Simulation summary

Calculations on a substitutional Sc impurity at the Zr site paired with a substitutional N impurity at the O site in monoclinic ZrO<sub>2</sub> (charge -1, spin 1/2, on the O site with 4 Zr at a mean 2.21 Å, about C1 symmetry, nucleus: O with 3 Zr at 2.05 to 2.18 Å, 2.83 Å from the atom with the most spin) with HSE (remark: this charge is never the stable one) yield a net p spin on the atom (in its PAW sphere) of 0.023 electrons.
With DD-PBE0 on HSE06 geometries, we obtain for an O vacancy paired with a substitutional Ca impurity at the Hf site in monoclinic HfO<sub>2</sub> in P2<sub>1</sub>/c, #14 (charge -1, spin 1/2, on the O site with 3 Hf at a mean 2.08 Å, about C1 symmetry, nucleus: O with 3 Hf at 2.04 to 2.18 Å, 3.73 Å from the atom with the most spin) an isotropic ¹⁷O hyperfine coupling a of -7.81 MHz, an axial ¹⁷O hyperfine coupling b (A∥ = a + 2b) of -1.41 MHz, a quadrupole coupling eQVzz/h of ¹⁷O of 1.13 MHz and a net spin on the atom (in its Voronoi cell) of 0.035 electrons.
Calculations on an O atom (bonded to 3 In at 2.10 to 2.16 Å) in amorphous InGaZnO_x (In/Ga/Zn molar ratio 3/1/1) (defect-free, melt-quenched sample 8) with r2SCAN with semicore states (remark: such values missed their lab check; a learned potential made the glass) yield a quadrupole coupling C_Q of ¹⁷O of 4.79 MHz.
With GGA-PBEsol, we obtain for the band of the N-H stretch of hydrogen-bonded NH bonded to two Si (one mode per cell) at the reacting site after the step O-H* + Hf(NMe2)4 → O-Hf(NMe2)3* + HNMe2 on β-Si3N4(0001) with 6.0 OH and 6.0 NH per nm² (1.5 nm² cell) (remark: not checked against measurements; the product may have lower forms; rough, from few k-points) an infrared intensity (per cell, summed over both in-plane directions) of 270 km/mol.
Calculations on a Cl atom (bonded to Mo; accepting an H bond from O; one of 2 alike) of intact adsorbed MoCl5 on (101)-oriented α-cristobalite SiO<sub>2</sub> with surface concentrations of 2.4 × 10¹⁴ OSi(CH3)3/cm² and 2.4 × 10¹⁴ OH/cm² (adsorbed at an areal density of 0.61/nm²) with HSE06 ΔSCF on r2SCAN+rVV10 geometries (remark: its lab check passed, but had no case like this; one of several forms of this termination) yield a core-level Cl 2p3/2 binding energy (from the vacuum level of the adsorbate-free surface, calibrated to one measured line) of 203.77 eV.
Calculations on Ni on Si's site near the interface of pseudomorphic Si0.75Ge0.25 on Si(001) (1.9 Å into the Si from interface 1, at a site bonded to 4 Si) with HSE (remark: one site in one model; this method missed its lab check) yield an isotropic Ni-61 hyperfine coupling of the atom with the most spin (charge state +1) of 18.2 MHz.
With r²SCAN, we obtain for an O atom (bonded to 1 Ga and 2 Zn; 3.19 Å from the defect) at interstitial H (charge -1; as H on metal; nearest metals In at 2.0 Å, In at 2.0 Å, Ga at 2.6 Å, Zn at 3.2 Å and In at 3.3 Å) in amorphous InGaZnO_x (In/Ga/Zn molar ratio 2/3/1) (remark: such values missed their lab check; a learned potential made the glass; usually not the lowest form at this charge) a quadrupole coupling C_Q of ¹⁷O of 5.58 MHz and a field-gradient asymmetry η of 0.60.
With HSE06-D3//r2SCAN+rVV10, we obtain for iPrOH adsorbed on bare rutile TiO2(110) (coverage 0.87 per nm², intact) (remark: depends on the slab's thickness) an adsorption energy (negative if bound) of -1.52 eV.
With LAK on r2SCAN geometries, we obtain for α-Ga<sub>2</sub>O<sub>3</sub> (R-3c) with Ce at 6.25% of the Ga positions and a dopant density of 2.6 × 10²¹ /cm³ (non-SOC calculation, ordered array of neutral impurities, host at its undoped r2SCAN lattice constants) (remark: not checked against measurements; dopant states pin the Fermi level, so the carrier count is an estimate) a calculated mean energy of the minority-spin impurity band in the gap (above the valence band edge) of 0.27 eV, a calculated bottom of the minority-spin impurity band in the gap (above the valence band edge) of 0.08 eV, a calculated top of the minority-spin impurity band in the gap (above the valence band edge) of 0.38 eV, a filling of the minority-spin impurity band in the gap of 100 %, a share on Ce of the minority-spin impurity band in the gap of 7 % and a share on Ce's neighbors of the minority-spin impurity band in the gap of 48 %.
With LAK on r2SCAN geometries, we obtain for an O atom (bonded to 1 In, 1 Ga and 1 Zn; 3.18 Å from the defect) at interstitial H (charge +1; as a hydroxyl; nearest metals Zn at 2.4 Å, In at 2.7 Å, In at 2.7 Å, Zn at 2.9 Å and Zn at 3.0 Å) in amorphous In-Ga-Zn oxide (In:Ga:Zn = 2:1:3) (remark: such values missed their lab check; a learned potential made the glass) a quadrupole coupling C_Q of ¹⁷O of 4.05 MHz.
With harmonic transition-state theory on rev-vdW-DF2, we obtain for the elementary step Al(CH<sub>3</sub>)<sub>3</sub>Br* → Al(CH<sub>3</sub>)<sub>3</sub>* + Br* on the Al termination of Al<sub>3</sub>Ta(110) at 8.6 nm⁻² C precoverage (1.4 nm² surface supercell) (remark: this method missed its lab check on clean surfaces' barriers; the surface itself rearranges; the layer rearranges into a lower form than its reference; the layer has a lower arrangement that the search missed; counts from the reactant's rearranged layer; may include a further rebuilding of the surface) a log10 of the forward rate constant in s⁻¹ (200 °C) of 7.2, a log10 of the forward rate constant in s⁻¹ (300 °C) of 8.4 and a log10 of the forward rate constant in s⁻¹ (400 °C) of 9.2.
With r2SCAN-D4//ωB97X-D3(BJ), we obtain for the encounter complex of the gas-phase protolysis V(N(CH<sub>3</sub>)<sub>2</sub>)4 + CH<sub>3</sub>OH → V(N(CH<sub>3</sub>)<sub>2</sub>)3(CH<sub>3</sub>O) + HN(CH<sub>3</sub>)<sub>2</sub> (2S+1 = 2) (remark: not checked against measurements) an enthalpy at 298 K relative to the separated reactants of -26.9 kJ/mol.